First-principles data

We ran MACE-MPA-0 (machine-learned potential) on tetragonal AlZr2 in No. 140 (+4.5% uniaxial strain along [100]) and found that its lowest zone-center optical phonon frequency (negative if imaginary) is 43.05 cm⁻¹.